When CH2C(CH)N adsorbed on the Mo(111) surface is calculated with r2SCAN+rVV10//rev-vdW-DF2 (remark: the same calculation in rev-vdW-DF2 missed its lab check), the formation energy referenced to gas-phase CH4, NH3 and H2 is 2.13 eV.
We ran RPBE//rev-vdW-DF2 on CH3C(C)CHCCH2 adsorbed on the Ru(0001) surface (remark: the same calculation in rev-vdW-DF2 missed its lab check) and found that its formation energy w.r.t. CH4(g) + H2(g) is 6.57 eV.